Calculations on LiGaSi2O6 [C2/c] with hybrid DFT (HSE06) yield a calculated energy gap of 6.49 eV.

With hybrid DFT (HSE06), we obtain for Ho5O7Cl [R-3m] (remark: 4f levels left out) a calculated energy gap of 5.82 eV.

Calculations on CsCdScTe3 [Cmcm] with r²SCAN+rVV10 yield a magnetization M of 0.00 μB/atom.

With r²SCAN+rVV10, we obtain for orthorhombic BiBr4ITl2 [Pnma] (remark: without LO-TO splitting) a top zone-centre optical mode of 157 cm-1.

Calculations on tetragonal CaMgPb4H2 (calcium magnesium lead hydride) [P4mm] with DFT (r2SCAN) yield a volume per atom of 22.5 A^3/atom.

Calculations on trigonal BF5KRb [P3m1] with DFT-PBEsol yield a calculated energy gap of 5.34 eV.

With r²SCAN+rVV10, we obtain for cubic silver tantalate [Pm-3m] an electron density-of-states effective mass of 0.376 mₑ, an electron effective mass in the lightest direction of 0.39 mₑ, a heaviest principal electron mass of 0.39 mₑ, a CB to CB+1 separation ΔE at the CBM k-point of 0.32 eV, a density of states effective mass of holes mdh of 4.131 mₑ and a minimum eigenvalue of the hole effective-mass tensor of 1.921 mₑ.

With DFT-PBEsol, we obtain for tetragonal Li3Ru2CuSi2 (lithium ruthenium copper silicide) [P-4m2] a calculated energy gap of 0.00 eV.

With DFT-PBEsol, we obtain for hexagonal Ti2SnAs (titanium tin arsenide) [P-6m2] a magnetization M of 0.00 μB/atom.

Experimentally, La2W3O12 (C2/c) has a formation enthalpy of -4540 kJ/mol. Calculations on La2W3O12 [C2/c] with DFT (r2SCAN) yield a formation energy of -2.87 eV per atom.

With r²SCAN+rVV10, we obtain for hexagonal thallium indium disulfide [P63/mmc] a conduction-band effective mass of 0.50 mₑ.

Calculations on monoclinic LaFe3O6 (lanthanum iron oxide) [C2/m] with r²SCAN+U yield a maximum magnetic moment on an individual atom of 3.99 μB, a magnetization of 0.00 T and a ferromagnetic stabilization energy relative to the lowest competing magnetic order of -2 meV per magnetic atom.